Simulation summary

a-In–Ga–Zn–O with cation ratio In:Ga:Zn = 4:1:1, Zn atom (bonded to 4 O; 2.79 Å from the defect) at interstitial H (charge +1; as a hydroxyl; nearest metals In at 2.7 Å, Zn at 2.7 Å, Zn at 2.8 Å, In at 2.8 Å and In at 2.9 Å) | LAK on r2SCAN geometries (remark: such values missed their lab check; a learned potential made the glass) | quadrupole coupling C_Q of ⁶⁷Zn 19.7 MHz
amorphous indium zinc oxide with an atomic In:Zn ratio of 1:2, Zn atom (bonded to 4 O at 1.95 to 1.99 Å), defect-free, quenched sample 4 | DFT-r2SCAN (remark: such values missed their lab check; a learned potential made the glass) | quadrupole coupling C_Q of ⁶⁷Zn 7.9 MHz | field-gradient asymmetry η 0.44
a-In–Ga–Zn–O with cation ratio In:Ga:Zn = 2:3:1, Zn atom (bonded to 5 O at 1.88 to 2.50 Å), defect-free, quenched sample 4 | DFT-r2SCAN (remark: such values missed their lab check; a learned potential made the glass) | quadrupole coupling C_Q of ⁶⁷Zn -23.2 MHz | field-gradient asymmetry η 0.37
amorphous gallium zinc oxide with an atomic Ga:Zn ratio of 1:5, Zn atom (neighbours O at 1.97, 1.99 and 2.03 Å; H at 1.56 Å; nearest metal Zn at 2.90 Å; 1.56 Å from the defect) at interstitial H (charge -1; as H on metal; nearest metals Zn at 1.6 Å, Ga at 2.6 Å, Zn at 2.7 Å, Zn at 3.0 Å and Ga at 3.0 Å) | LAK on r2SCAN geometries (remark: such values missed their lab check; a learned potential made the glass; usually not the lowest form at this charge; includes a lasting rearrangement of the glass) | quadrupole coupling C_Q of ⁶⁷Zn 28.2 MHz | field-gradient asymmetry η 0.84
a-In–Ga–Zn–O with cation ratio In:Ga:Zn = 3:2:1, Zn atom (bonded to 4 O; to 5 O without the defect; 2.29 Å from the defect) at an O vacancy (charge +2; the missing O was bonded to 1 In, 1 Ga and 2 Zn; nearest metals In at 2.2 Å, Zn at 2.3 Å, Ga at 2.5 Å, Zn at 2.6 Å and In at 3.6 Å) | HSE06 on r2SCAN geometries (remark: such values missed their lab check; a learned potential made the glass; includes a lasting rearrangement of the glass) | quadrupole coupling C_Q of ⁶⁷Zn 18.3 MHz
amorphous indium zinc oxide with an atomic In:Zn ratio of 1:5, Zn atom (bonded to 4 O; 3.44 Å from the defect) at an O vacancy holding two H (charge 0; as two H on metals; the missing O was bonded to 4 Zn; nearest metals Zn at 1.7 Å, Zn at 2.0 Å, Zn at 2.1 Å, Zn at 2.6 Å and In at 3.1 Å) | DFT-r2SCAN (remark: such values missed their lab check; a learned potential made the glass) | quadrupole coupling C_Q of ⁶⁷Zn 14.8 MHz | field-gradient asymmetry η 0.68
a-In–Ga–Zn–O with cation ratio In:Ga:Zn = 1:1:4, Zn atom (bonded to 4 O at 1.91 to 2.00 Å), defect-free, quenched sample 5 | DFT-r2SCAN (remark: such values missed their lab check; a learned potential made the glass) | quadrupole coupling C_Q of ⁶⁷Zn 20.5 MHz | field-gradient asymmetry η 0.75
a-In–Ga–Zn–O with cation ratio In:Ga:Zn = 2:1:2, Zn atom (bonded to 3 O; to 4 O without the defect; 2.49 Å from the defect) at an O vacancy with one H 2.2 Å away (charge -1; as H on metal; the missing O was bonded to 1 In and 3 Zn; the metals nearest to the vacant site are Zn at 1.5 Å, In at 1.9 Å, Zn at 2.4 Å, Zn at 2.5 Å and Zn at 3.7 Å) | DFT-r2SCAN (remark: such values missed their lab check; a learned potential made the glass; metals trap two of the electrons, and in HSE06 such forms are almost never as stable as charge +1) | quadrupole coupling C_Q of ⁶⁷Zn 46.2 MHz | field-gradient asymmetry η 0.38
amorphous In-Zn oxide (In:Zn = 1:3), Zn atom (bonded to 4 O; to 5 O without the defect; 3.69 Å from the defect) at interstitial H (charge -1; as H on metal; nearest metals Zn at 1.6 Å, Zn at 1.7 Å, In at 3.0 Å, Zn at 3.0 Å and In at 3.1 Å) | DFT-r2SCAN (remark: such values missed their lab check; a learned potential made the glass; the structure isn't a minimum in HSE06; usually not the lowest form at this charge) | quadrupole coupling C_Q of ⁶⁷Zn 31.8 MHz | field-gradient asymmetry η 0.48
amorphous gallium zinc oxide with an atomic Ga:Zn ratio of 1:1, Zn atom (bonded to 4 O; 3.72 Å from the defect) at an O vacancy holding two H (charge 0; as two H on metals; the missing O was bonded to 2 Ga and 1 Zn; nearest metals Ga at 1.8 Å, Ga at 2.1 Å, Zn at 2.1 Å, Ga at 3.5 Å and Zn at 3.7 Å) | LAK on r2SCAN geometries (remark: such values missed their lab check; a learned potential made the glass) | quadrupole coupling C_Q of ⁶⁷Zn 26.4 MHz
amorphous indium zinc oxide with an atomic In:Zn ratio of 2:1, Zn atom (bonded to 4 O at 1.89 to 2.47 Å), defect-free, quenched sample 3 | DFT-r2SCAN (remark: such values missed their lab check; a learned potential made the glass) | quadrupole coupling C_Q of ⁶⁷Zn 47.7 MHz | field-gradient asymmetry η 0.38
amorphous gallium zinc oxide with an atomic Ga:Zn ratio of 1:2, Zn atom (bonded to 4 O; 3.86 Å from the defect) at an O vacancy holding one H (charge -1; as H on metal; the missing O was bonded to 2 Ga and 1 Zn; nearest metals Zn at 1.8 Å, Ga at 1.9 Å, Ga at 2.1 Å, Zn at 2.7 Å and Ga at 3.4 Å) | LAK on r2SCAN geometries (remark: such values missed their lab check; a learned potential made the glass; metals trap two of the electrons, and in HSE06 such forms are almost never as stable as charge +1) | quadrupole coupling C_Q of ⁶⁷Zn 18.5 MHz